First-principles data

cubic Mg2NiHg(110) surface (Fm-3m) by r2SCAN meta-GGA (remark: on (110), next to Ni) => r²SCAN co-adsorption energy of adjacent H2 fragments -1.16 eV
rhombohedral LaY2O4(10-11) surface (R-3m) by r2SCAN meta-GGA (remark: on (10−11), next to La and Y) => r²SCAN co-adsorption energy of adjacent H2 fragments -2.41 eV
Ru8PdZn7Sb8 (Fm-3m), (111) surface by r2SCAN meta-GGA (remark: on the Pd side of (111), next to Ru) => r²SCAN co-adsorption energy of adjacent H2 fragments -0.70 eV
RhPd4In4Ga (R3m), (11-20) surface by r2SCAN meta-GGA (remark: on (11−20), next to Pd and Rh) => r²SCAN co-adsorption energy of adjacent H2 fragments -0.14 eV
tetragonal Mg2Pt2SbTe(112) surface (P-4m2) by r2SCAN meta-GGA (remark: on (112), next to Mg and Pt) => r²SCAN co-adsorption energy of adjacent H2 fragments -0.62 eV
cubic LiRuAlSi(110) surface (F-43m) by r2SCAN meta-GGA (remark: on (110), next to Ru) => r²SCAN co-adsorption energy of adjacent H2 fragments -0.91 eV
tetragonal GaZr2AsTeS(001) surface (P-4m2) by r2SCAN meta-GGA (remark: on (001), nearest to Zr) => r²SCAN co-adsorption energy of adjacent H2 fragments 1.76 eV
Ni7Cu5 (P63), (0001) surface by r2SCAN meta-GGA (remark: on the NiCu2 side of (0001), next to Cu and Ni) => r²SCAN co-adsorption energy of adjacent H2 fragments -0.97 eV
tetragonal Fe2OsAlGe2(001) surface (I4mm) by r2SCAN meta-GGA (remark: on the first side of (001), next to Ge) => r²SCAN co-adsorption energy of adjacent H2 fragments -0.92 eV
URu2Si2 (I4/mmm), (001) surface by r2SCAN meta-GGA (remark: on (001), next to Si and U) => r²SCAN co-adsorption energy of adjacent H2 fragments -1.09 eV